Calculated properties

We ran GGA-PBEsol on TlAgTe (F-43m) and found that its total magnetic moment per atom is 0.00 Bohr magnetons per atom.
When cesium nickel tungsten chloride (CsNiWCl<sub>6</sub>) (P312) is calculated with r²SCAN+U+rVV10 (remark: the magnetic order is undecided), the total magnetic moment per atom is 0.11 Bohr magnetons per atom.
We ran r²SCAN+U on nickel manganese oxide (NiMn<sub>2</sub>O<sub>6</sub>) (P4<sub>2</sub>/mnm) and found that its total magnetic moment per atom is 0.00 Bohr magnetons per atom.
We ran r²SCAN+U on RbCoS<sub>2</sub>O<sub>8</sub> (P-1) and found that its total magnetic moment per atom is 0.00 Bohr magnetons per atom.
We ran r²SCAN on manganese iron cobalt boride (Mn<sub>2</sub>Fe<sub>3</sub>CoB<sub>2</sub>) (Amm2) and found that its total magnetic moment per atom is 1.76 Bohr magnetons per atom.
We ran HSE on sodium nickel fluoride (Na<sub>2</sub>NiF<sub>6</sub>) (P321) and found that its total magnetic moment per atom is 0.00 Bohr magnetons per atom.
We ran r²SCAN+rVV10 on FeCl3 (Cm) and found that its total magnetic moment per atom is 0.00 Bohr magnetons per atom.
When Mn2SbAs (Pnma) is calculated with r²SCAN, the total magnetic moment per atom is 1.86 Bohr magnetons per atom.